Simulation summary

Task: estimate the one-shot HSE06 on r2SCAN+rVV10 orbitals and geometries result for a vacuum-separated HfO<sub>2</sub> (110) slab containing 6 cation planes and constructed from the tetragonal structure (space group P42/nmc) (indexed using lattice parameters 3.6, 3.6 and 5.2 Å, 2×1 simulation cell, nothing adsorbed, symmetry-restricted geometry) (remark: not checked against measurements; keeps its phase only while its symmetry is held; the k-mesh can miss a band edge).
Answer: energy from the valence band maximum to the vacuum level (average of both surfaces) 8.28 eV, electron affinity averaged over both surfaces 3.10 eV and calculated E<sub>g</sub> (counting any surface states) 5.18 eV

Task: estimate the one-shot HSE06 on r2SCAN+rVV10 orbitals and geometries result for a vacuum-separated ZrO<sub>2</sub> (001) slab containing 8 cation planes and constructed from the tetragonal structure (space group P42/nmc) (2 oxygen per 26 Å² of each face exchanged for 2 fluorine apiece, indices for lattice parameters 3.6, 3.6 and 5.2 Å) (remark: not checked against measurements; the film left that phase as it relaxed, and what it became depends on the search; the k-mesh can miss a band edge).
Answer: energy from the valence band maximum to the vacuum level (average of both surfaces) 9.34 eV, electron affinity averaged over both surfaces 3.65 eV and calculated E<sub>g</sub> (counting any surface states) 5.70 eV

Task: estimate the HSE06 on r2SCAN+rVV10 geometries result for a free-standing (101) film of 8 cation layers cut from polar orthorhombic (Pca21) Hf0.5Zr0.5O2 (polar axis c, Hf and Zr in alternate planes, with 1 × (O replaced by N on the positive face and H⁺ added on the negative face) per 37 Å² cell) (remark: not checked against measurements; sensitive to the arrangement of H; the k-mesh can miss a band edge).
Answer: IE (positive polar face) 6.71 eV, ionization energy of the negative polar surface 6.24 eV, electron affinity (positive polarization face) 1.84 eV, EA (negative polar face) 1.38 eV and calculated E<sub>g</sub> (counting any surface states) 4.86 eV